DFT results

We ran r2SCAN+D3(BJ) on C5H5ClIAs (P21/m, no. 11) (at 1 GPa) and found that its longest distance from I to its first shell of neighbours is 1.639 Å and its change in volume is -10.51 %.
When HI3 (P21/m, no. 11) (at 6 GPa) is calculated with HSE06+D3, the longest distance from I to its first shell of neighbours is 2.711 Å and the change in volume is -35.84 %.
When ErSeI (Pmmn, no. 59) (biaxial ε_∥ = -0.5%, (001) plane) is calculated with rVV10 (remark: not the ground state), the longest distance from I to its first shell of neighbours is 3.049 Å and the strain normal to the (001) plane is 0.786 %.
When C5H3I2N (Fmm2, no. 42) is calculated with HSE06+D3, the longest distance from I to its first shell of neighbours is 2.098 Å.
When C4H6I2N2Zn (Cmcm, no. 63) (at 2 GPa) is calculated with r2SCAN+D3(BJ), the longest distance from I to its first shell of neighbours is 2.515 Å and the change in volume is -13.34 %.
When C6H3I2NSe3 (P-1, no. 2) (uniaxially strained by +1.5% along [010]) is calculated with r2SCAN+D3(BJ), the longest distance from I to its first shell of neighbours is 2.106 Å and the mean transverse strain is -0.316 %.
When bismuth selenoiodide (P21/m, no. 11) (biaxial ε_∥ = +1%, (100) plane) is calculated with r2SCAN+D3(BJ), the longest distance from I to its first shell of neighbours is 3.350 Å and the strain normal to the (100) plane is -1.383 %.
When TiBrI2 (Ama2) (+1% uniaxial strain along [010]) is calculated with r2SCAN+D3(BJ), the longest distance from I to its first shell of neighbours is 2.792 Å and the mean transverse strain is -0.126 %.
When C4H5IN2O (P-1, no. 2) (at 2 GPa) is calculated with r2SCAN+D3(BJ), the longest distance from I to its first shell of neighbours is 2.046 Å and the change in volume is -11.36 %.
We ran rVV10 on C30H15IN9 (P1, no. 1) (at 4 GPa) and found that its longest distance from I to its first shell of neighbours is 2.090 Å and its change in volume is -16.53 %.
When NaAgI6 (P-1, no. 2) (biaxial ε_∥ = +1.5%, (001) plane) is calculated with HSE, the longest distance from I to its first shell of neighbours is 2.721 Å and the strain normal to the (001) plane is -1.853 %.
We ran r2SCAN+D3(BJ) on C4H7I2NS2 (Cc, no. 9) (at 5 GPa) and found that its longest distance from I to its first shell of neighbours is 3.006 Å and its change in volume is -19.46 %.
We ran r2SCAN+rVV10 on SnBrI (Pnma, no. 62) (biaxial ε_∥ = +0.5%, (001) plane) and found that its longest distance from I to its first shell of neighbours is 3.072 Å and its strain normal to the (001) plane is -0.467 %.
When C8H8I4 (P21/c) (+2% uniaxial strain along [010]) is calculated with r2SCAN+D3(BJ), the longest distance from I to its first shell of neighbours is 2.113 Å.
We ran HSE06+D3 on IBr3 (P-1, no. 2) (at 2 GPa) and found that its longest distance from I to its first shell of neighbours is 2.892 Å and its change in volume is -17.91 %.
We ran HSE06+D3 on iodine pentafluoride (Cmc21, no. 36) (at 1 GPa) and found that its longest distance from I to its first shell of neighbours is 1.918 Å and its change in volume is -7.798 %.
We ran HSE on K2TiBr4I2 (C2/m, no. 12) (at 3 GPa) and found that its longest distance from I to its first shell of neighbours is 2.727 Å and its change in volume is -16.72 %.
When ScBr2I (C2/m, no. 12) (biaxial ε_∥ = +1.2%, (001) plane) is calculated with HSE06+D3, the longest distance from I to its first shell of neighbours is 2.887 Å and the strain normal to the (001) plane is -0.534 %.
We ran HSE06+D3 on CI2Se4 (Pna21, no. 33) (at 4 GPa) and found that its longest distance from I to its first shell of neighbours is 2.801 Å and its change in volume is -21.25 %.
We ran HSE06+D3 on GeH2ClI (Pna21, no. 33) (at 2 GPa) and found that its longest distance from I to its first shell of neighbours is 2.519 Å and its change in volume is -20.63 %.
We ran HSE on PtI2Br (C2/c, no. 15) (biaxial ε_∥ = -2%, (001) plane) and found that its longest distance from I to its first shell of neighbours is 3.333 Å.
We ran HSE on Rb2MgIBr3 (Immm) (at 1.5 GPa) and found that its longest distance from I to its first shell of neighbours is 2.805 Å and its change in volume is -7.554 %.
We ran r2SCAN+rVV10 on CdGeI4 (C2/m) (at 2 GPa) and found that its longest distance from I to its first shell of neighbours is 2.977 Å and its change in volume is -8.024 %.
We ran HSE on CuAl2S3I (Cm) (+1.5% uniaxial strain along [100]) and found that its longest distance from I to its first shell of neighbours is 2.688 Å and its mean transverse strain is -0.269 %.